DFT results

gaseous InCl3(PMe3)⁺, doublet, in loosely held pieces, cation of: trichloro(trimethylphosphine)indium by ωB97X-D3(BJ) => ZPE 3.200 eV
hydroxylated monoclinic ZrO₂(1̄11) surface (4.5 bridging OH/nm²), surface Zr atom (bonded to 6 O, and to S of the adsorbate; 1.7 Å below the adsorbate-free surface's top heavy atom; one of 2 alike) beside the adsorbed product of the step OH* + EtSH → SEt* + H2O, areal coverage of 0.75 per square nanometer by r2SCAN on r2SCAN+rVV10 geometries (remark: the product may have lower forms) => ground-state partial charge on Zr from Bader analysis 2.58 e, Bader charge on Zr in the core-hole state, including the charge of the hole 2.57 e, initial-state Zr 3d5/2 CLS range over like atoms (max − min) 0.28 eV
rock salt AlN with Li on 4.17% of the cation sites and Ti on 8.33% of the cation sites, stress-free, one quasi-random Al42Ti4Li2N48 cell by r²SCAN (remark: the same calculation in r2SCAN+rVV10 missed its lab check) => energy difference from the wurtzite phase, E − E_wurtzite 252.1 meV per formula unit
the gas-phase dissociative ionization e⁻ + AsO2Cl → AsOCl⁺ + O + 2 e⁻ by CCSD(T)//ωB97X-D3(BJ) (remark: not checked against measurements) => E_th (thermochemical, 0 K) 13.76 eV
zinc-blende indium phosphide, N_P defect, global-minimum configuration found for each charge state by DD-r2SCAN => one third of the trace of the isotropic elastic dipole tensor, Tr(P)/3, in the 0 charge state (positive if the defect expands the lattice) -11.2 eV
Mo(110)-(2×1)-O (θ = 1/2, 3-fold hollow sites), surface Mo atom (bonded to 2 O and 10 Mo, and to Si of the adsorbate; 1.1 Å below the adsorbate-free surface's top heavy atom) beside intact adsorbed Si2H6, areal coverage of 0.89 per square nanometer by PBEsol ΔSCF on r2SCAN+rVV10 geometries (remark: its lab check passed, but had no case like this; partly dissociated, with a bond stretched by over 18%) => Mo 3d5/2 XPS peak position on a Fermi-referenced binding-energy scale calibrated with one measured line 228.19 eV, Mo 3d5/2 core-level shift with respect to the substrate line 0.29 eV
otherwise H-covered Si(001) with a (2×1) reconstruction, reaction Cl* + H* → HCl(g) (recombinative desorption) at neighbouring atoms of two dimers in one row (Si-Cl and Ge-H), in-plane supercell area 2.36 nm² by HSE06-D3(BJ)//r2SCAN+rVV10 with a ωB97M-V cluster correction (remark: not checked against measurements) => E_rxn, adsorbed final state, no desorption 2.74 eV
elementary step *WCl₅ + *AlH₃ → *AlH₃Cl + *WCl₄ on the W(110) surface by RPBE//rev-vdW-DF2 (remark: the barrier may be far too high, as the path may not begin at the reactant's lowest pose; only an estimate, as no saddle converged) => ΔE‡ from the separately adsorbed reactants 1.61 eV
charge-compensated Y-doped tetragonal HfO₂ (P42/nmc) with Y on 18.8% of cation sites and vacancies on 4.69% of O sites, cell and ions relaxed to zero stress, single Hf₂₆Y₆O₆₁ SQS cell by r2SCAN+rVV10 (remark: the tetragonal cell is distorted, and is tetragonal only on average; nearer to cubic than to tetragonal) => volume per cation 33.55 Å³
the reaction Ir(cyclo[CCHCHCHCH])(cod)* → Ir(cod)* + cyclo[CCHCHCHCH]* on Ir(111), cod: 1,5-cyclooctadiene by rev-vdW-DF2 (remark: this method puts whole depositions too far uphill) => reaction energy with each species adsorbed separately 0.53 eV
the gas-phase reaction HfCl4(OH2) → HfCl4 + H2O by PBE0-D3(BJ) (remark: not checked against measurements) => enthalpy of bond dissociation at 298 K 58.6 kJ mol⁻¹, entropy of reaction at 298 K and 1 bar 121 J/(mol K)
clean TiN (100) facet, reaction [C3H7O]* + Ru(EtCp)2 → EtCp* + [C3H7O]Ru(EtCp) (Ru(EtCp)2 = bis(ethylcyclopentadienyl)ruthenium) at a full inhibitor layer of isopropanol (bound by iPrOH → C3H7O* + ½ H2; 5.0 per nm²), in-plane cell area 1.78 nm² by r2SCAN+rVV10 (remark: not checked against measurements; from a constrained structure, not a true saddle; its electronic state is in doubt) => activation barrier from the adsorbed state 8.87 eV
dissociation of Mo(PF₃)₃⁺ into Mo(PF₃)₂ and PF₃⁺ in the gas phase by ωB97M-V//ωB97X-D3(BJ) (remark: not checked against measurements; a ground state's spin is unsure) => energy of dissociation at 0 K 5.95 eV
non-polar orthorhombic (Pbcn) HfO2 with Zr on 75% of the cation sites, with the dopants filling adjacent cation planes in turn, normal to the polar phase's b axis, fully relaxed Zr₂₄Hf₈O₆₄ supercell by PBEsol (remark: not checked against measurements) => energy relative to the polar o-phase (Pca2_1) 96.3 meV per formula unit
β-Ga2O3 (C2/m), C on O's site, charge +4, at a 4-fold site of Ga and a 3-fold site of O, C1 symmetry, local vibrational mode: the 2nd highest of 3 found about its light atoms by PBEsol at r2SCAN's lattice (remark: its lab check passed, but had no case like this; further local modes may be missing) => vibrational wavenumber in the harmonic approximation using a cell with 80 sites and a single k point 1464 cm-1
gas-phase reaction Y(vinyl)Cl2 → YCl2 + vinyl by ωB97M(2)//PBE0-D3(BJ) (remark: not checked against measurements) => enthalpy of bond dissociation at 298 K 339.5 kJ mol⁻¹
gaseous SnMe(CF3), name: methyl(trifluoromethyl)tin by binary-encounter-Bethe (BEB) theory on Hartree-Fock orbitals with an ωB97M-V threshold (remark: not checked against measurements) => electron-impact total ionization cross section (TICS) at 10 eV 0.235 Å², electron-impact total ionization cross section (TICS) at 12 eV 0.737 Å², electron-impact total ionization cross section (TICS) at 15 eV 1.55 Å², electron-impact total ionization cross section (TICS) at 20 eV 3.38 Å², electron-impact total ionization cross section (TICS) at 30 eV 6.67 Å², electron-impact total ionization cross section (TICS) at 50 eV 9.69 Å²
electron-impact cracking of GaHCl gas to GaH⁺ + Cl + 2e⁻ by r2SCAN-D4//ωB97X-D3(BJ) (remark: not checked against measurements) => E_th (thermochemical, 0 K) 11.53 eV
bare w-ZnO(101̄0), surface Zn atom (bonded to 3 O, and to N of the adsorbate; level with the adsorbate-free surface's top heavy atom; Zn-O 1.91 to 2.01 Å, Zn-adsorbate N 2.04 Å) beside the adsorbed product of the step Hf(NMe2)4 → Hf(NMe2)3* + NMe2*, areal coverage of 0.75 per square nanometer by PBEsol ΔSCF on r2SCAN+rVV10 geometries (remark: its lab check passed, but had no case like this; its calibration, in a metal, may not carry over; the product may have lower forms) => zinc 2p3/2 ionisation energy referred to the adsorbate-free surface's vacuum level after calibration against a single measured line 1026.03 eV
first transition state in the aqueous cleavage of the Ti-N bond of Ti(OH)3-NH2 (a cluster model of the oxidised surface of a nitride of Ti) by HCl, 3 further explicit waters, etchant at 1 mol/L, its parts already together, a path on which the metal first binds the new group; at this point: Ti-Cl forms by ωB97M-V/SMD//B3LYP-D4 => Ti(central)–N(leaving) Wiberg index 1.23, IAO charge on the central Ti atom 1.47 e, leaving-nitrogen IAO charge -0.82 e, Wiberg bond index of the forming Ti–Cl bond 0.12
β-Si₃N₄(0001) with 6.0 × 10^14 cm⁻² NH₂ and 6.0 × 10^14 cm⁻² NH, etch step (*N)2Si(OH)2 + H2O(g) → (*N)Si(OH)3 + *NH (H2O breaking the Si-N back bond; once the site has reacted with 1 H2O; the site also has a dative bond to *NH2), 1.50 nm² slab cell by rev-vdW-DF2//r2SCAN+rVV10 (remark: not checked against measurements) => adsorption energy before reaction (negative if bound) -0.55 eV
CF2 adsorbed on bare Ni(111), coverage 1.20 per nm², intact by r2SCAN+rVV10 => E_def(surface) 0.08 eV, molecular deformation energy on adsorption 0.12 eV, adsorbate-slab interaction energy, excluding deformation energies -2.82 eV, non-local van der Waals contribution to the adsorption energy -0.23 eV, change in vibrational zero-point energy (ZPE) due to adsorption 0.05 eV, maximum harmonic frequency of the adsorbate 1028 cm-1
a-InGaZnO₄ obtained at a quenching rate of 270 K ps⁻¹, defect-free, melt-quenched sample 4 by LAK ΔSCF on r2SCAN geometries (remark: such values missed their lab check; a learned potential made the glass) => change in mean BE(O 1s) − mean BE(In 3d) vs. crystalline In₂O₃ 0.13 eV, shift in mean XPS binding energy difference (O 1s − Ga 2p), referenced to crystalline β-phase Ga₂O₃ -0.50 eV, change in mean BE(O 1s) − mean BE(Zn 2p) vs. crystalline ZnO -0.39 eV
Ru (P63/mmc), free-standing 0.23 nm thick (10-10) film, 2 atomic layers, both faces Ru-terminated and cut 0.78 Å above the next layer by PBEsol on rescaled r2SCAN geometries (remark: the relaxation wasn't fully converged) => N(E_F) 1.53 states/(eV atom)